With PBE0-D3(BJ)//ωB97X-D3(BJ), we obtain for the gas-phase ion-pair formation e⁻ + NiMe2(cod) → NiMe2⁻ + cod⁺ + e⁻ (cod: 1,5-cyclooctadiene) (remark: not checked against measurements) a thermochemical threshold at 0 K of 8.30 eV.